Computed values

With DFT (PBEsol), we obtain for half-Heusler NaCdAs (remark: doubtful) a lowest Γ-point phonon frequency excluding acoustic modes (imaginary reported as negative) of 130.7 cm-1.

Calculations on Ca$_{4}$B$_{2}$O$_{6}$BrCl [P3m1] with MACE-MPA-0+D3(BJ) (machine-learned potential) yield a V/N of 15.4 Å^3/atom.

With PBE0, we obtain for K$_{2}$ZrCl$_{2}$I$_{4}$ [C2/m] (remark: without LO-TO splitting) an ω$_{max}$(Γ) of 314 cm-1.

Calculations on TiMo3Si2C6 [P3m1] (-1.5% uniaxial strain along [0001]) with r2SCAN meta-GGA yield a cell parameter a of 3.174 Å, a unit-cell parameter c of 16.40 Å, a ρ of 5.383 g cm⁻³, a mean nearest-neighbor separation of 1.944 Å, a distance from titanium to the closest atom in its first coordination shell of 1.975 Å and a maximum distance from Ti to its first-shell neighbors of 2.105 Å.

With OFR2, we obtain for VWMoRu [F-43m] a DOS near E$_{F}$ (about ±0.2 eV) of 0.942 states/eV per atom and an average band velocity magnitude at E$_{F}$ of 3.381 10⁵ m/s.

Calculations on Ti$_{3}$Mo$_{3}$C$_{4}$N$_{2}$ [P4mm] (at the lattice parameters of Ti$_{3}$Ta$_{3}$C$_{4}$N$_{2}$) with HISS yield a DOS near E$_{F}$ (about ±0.4 eV) of 0.346 states/eV per atom.

With PET-OMAD-S (machine-learned potential), we obtain for MgIn2 [P-62m] a V/N of 23.8 Å^3/atom.

Calculations on ordered In$_{0.8}$Al$_{0.2}$N [I-4m2] with DFT (PBEsol) yield a lowest Γ-point phonon frequency excluding acoustic modes (imaginary reported as negative) of 81.89 cm-1.